Computed values

formula & space group & functional & remark & ΔH$_{mix}$ relative to NbSiSb (P4/nmm) and NbSiBi (P4/nmm) [meV/atom] \\
\hline
Nb$_{2}$Si$_{2}$BiSb & No. 99 & SG4 & doubtful: it includes the strain energy of another functional's geometry & 7.817 \\